According to r2SCAN+rVV10, the reaction O-AlMe2* + H2O + H2O → O-AlMe(OH)* + CH4 + H2O (co-reactant's ligand exchange; following O-H* + AlMe3 → O-AlMe2* + CH4; the grafted Al is bonded to one O and one OH of the surface) on α-cristobalite SiO2(101) with 4.9 single silanols per nm² (1.63 nm² cell) has a TS distance between the H and O atoms that become bonded of 1.00 angstrom, a TS distance between the H and C atoms that become bonded of 1.49 angstrom, a TS distance between the Al and O atoms that become bonded of 1.80 angstrom, a R(O-H) in the transition-state geometry, shorter of the two bonds broken of 1.17 angstrom, a transition-state interatomic distance of the O–H bond broken in the reaction, larger of two values of 1.68 angstrom and a R(Al-C) in the transition-state geometry, bond broken of 2.08 angstrom.